Task: estimate the PBEsol result for the (112̄0) surface of IrRu (P6̄m2, No. 187) (6.8 Å film).
Answer: work function φ 4.73 eV

Q: What does mBJ give for Al₂NbO₈Ta (P2, No. 3)?
A: The electron effective mass m* is 2.77 m_e.